Calculated properties

AM05 predicts that Cd4HfO8Sn [#10] has a computed minimum vertical band gap of 0.781 eV.
SCAN gives LaTaO4 [P-4m2] (on the lattice of LuTaO4) a computed minimum vertical band gap of 1.968 eV.
SCAN gives F6LaSc [#10] a computed minimum vertical band gap of 5.617 eV.
LDA gives c-sodium thioantimonate (+2.25% shear deformation between [001] and [110]) a computed minimum vertical band gap of 1.660 eV.
LDA predicts that ordered Ge0.2Si0.8C [#119] ((001) in-plane biaxial strain of +1.6%) has a computed minimum vertical band gap of 1.407 eV.
GGA-PBEsol gives BrCl2PbTl [#51] a computed minimum vertical band gap of 1.992 eV.
PBE0@PBE predicts that O6Si2Sn [#5] (under uniaxial strain of -1% in the [100] direction) has a computed minimum vertical band gap of 6.042 eV.
r²SCAN predicts that FeH6MgSr [#216] (at the lattice parameters of BaMgFeH6) has a computed minimum vertical band gap of 2.015 eV.
HSE06@PBE gives AsNbSe8Tl6 [#215] ((001) in-plane biaxial strain of -1%) a computed minimum vertical band gap of 1.716 eV.
BLYP predicts that strontium tellurite [#11] has a computed minimum vertical band gap of 1.859 eV.
PBE+D2 gives AlGaN2 [P3m1] a computed minimum vertical band gap of 2.725 eV.
PBE+U gives sodium chromate [#63] a computed minimum vertical band gap of 2.909 eV.
mBJ gives lead sesquioxide [#14] a computed minimum vertical band gap of 1.739 eV.
PBE0@PBE predicts that ordered WSe0.25S1.75 [#8] has a computed minimum vertical band gap of 2.647 eV.
LDA predicts that Ge2SbScTe5 [#156] (under uniaxial strain of -0.8% in the [1-100] direction) has a computed minimum vertical band gap of 0.359 eV.
HSE06@PBE predicts that Mg2GeSiO6 [R3] has a computed minimum vertical band gap of 6.294 eV.